Computed values

hydroxylated wurtzite ZnO(0001) with a bridging OH density of 5.6 × 10¹⁴ cm⁻², surface Zn atom (bonded to 3 O, and to Cl of the adsorbate; 1.3 Å below the adsorbate-free surface's top heavy atom) beside intact adsorbed MoO2Cl2, coverage 0.92 per nm²; PBEsol ΔSCF on r2SCAN+rVV10 geometries (remark: its lab check passed, but had no case like this; the slab has an unscreened polarization field; partly dissociated, with a bond stretched by over 18%; the slab's own field lowers the top's lines by roughly 0.2 eV against the substrate's; its calibration, in a metal, may not carry over; a bond of the surface opens); BE(Zn 2p3/2) relative to E_vac of the surface prior to adsorption (single-line experimental calibration): 1024.41 eV
bare non-crystalline InGaZnO4, surface Zn atom (bonded to 3 O, and to C of the adsorbate; 1.0 Å below the adsorbate-free surface's top heavy atom) beside intact adsorbed AlEt3, coverage 0.86 per nm²; PBEsol ΔSCF on r2SCAN+rVV10 geometries (remark: its lab check passed, but had no case like this; one small patch, and a learned potential made the glass; its calibration, in a metal, may not carry over; at best metastable, as a reacted form is lower); BE(Zn 2p3/2) relative to E_vac of the surface prior to adsorption (single-line experimental calibration): 1027.67 eV